compound, case, method, remark, initial-state Zn 1s binding-energy shift (relative to its element's mean in the defect-free film) [eV], initial-state Zn 1s binding-energy shift (relative to the same atom without the defect) [eV]
low-density amorphous InGaZnO4 (5.24 g/cm³), "Zn atom (bonded to 4 O; 3.19 Å from the defect) at an O vacancy holding two H (charge +2; as one H on metal and a hydroxyl; the missing O was bonded to 2 Ga and 2 Zn; nearest metals Ga at 1.8 Å, Ga at 1.9 Å, Zn at 2.6 Å, Zn at 3.4 Å and Zn at 3.6 Å)", r2SCAN, "not checked against measurements; a learned potential made the glass; includes a lasting rearrangement of the glass; without the cell's charged background, about 0.2 eV higher per unit of positive charge; with the core hole its sign may differ", 0.18, 0.14